Simulation summary

When LaNi3Cu2 (Cmmm) is calculated with r2SCAN, the C11 is 182 GPa, the C12 is 104 GPa, the C13 is 82.9 GPa, the C22 is 202 GPa, the C23 is 92.9 GPa and the C33 is 245 GPa.
When PdSr2Si2 (C2/m, monoclinic) is calculated with r2SCAN, the C11 is 73.5 GPa, the C12 is 42.0 GPa, the C13 is 33.0 GPa, the C22 is 84.9 GPa, the C23 is 45.1 GPa and the C33 is 101 GPa.
We ran r2SCAN+U on FeLiSe4O10 (Pnc2, orthorhombic) and found that its C11 is 70.6 GPa, its C12 is 43.6 GPa, its C13 is 32.7 GPa, its C22 is 112 GPa, its C23 is 36.0 GPa and its C33 is 125 GPa.
When AlAsTe (P213) is calculated with r2SCAN, the C11 is 105 GPa, the C12 is 49.4 GPa and the C44 is 56.2 GPa.
We ran r2SCAN+rVV10 on GaInZnTe3S (P1, triclinic) and found that its C11 is 52.6 GPa, its C12 is 25.1 GPa, its C13 is 29.7 GPa, its C22 is 54.1 GPa, its C23 is 29.9 GPa and its C33 is 52.5 GPa.
We ran r2SCAN+rVV10 on CdAg2SiSe3S (Cm, monoclinic) and found that its C44 is 14.3 GPa, its C55 is 17.3 GPa, its C66 is 8.9 GPa, its C15 is 1.3 GPa, its C25 is 3.5 GPa and its C35 is 3.2 GPa.
When C20H24CuN2O4 (P-1) is calculated with r2SCAN+rVV10, the C45 is -4.0 GPa, the C46 is -1.7 GPa and the C56 is 2.7 GPa.
When PdY6Se5 (C2/m, monoclinic) is calculated with r2SCAN, the C11 is 127 GPa, the C12 is 37.0 GPa, the C13 is 51.8 GPa, the C22 is 129 GPa, the C23 is 52.2 GPa and the C33 is 113 GPa.